Computed values

orthorhombic Ta3N5, Pt interstitial (Pt_i) by HSE06 => nearest-neighbour Pt–N distance, charge state +4 2.05 Å, nearest-neighbour Pt–N distance, charge state +2 2.10 Å, nearest-neighbour Pt–N distance, charge state 0 2.09 Å
Al7BN8 [Cm, #8], Pt incorporated on the B sublattice (PtB), an ordered alloy by DD-RSH-CAM => nearest-neighbour Pt–N distance, charge state -3 2.15 Å, Pt off-site displacement, q = -3 0.58 Å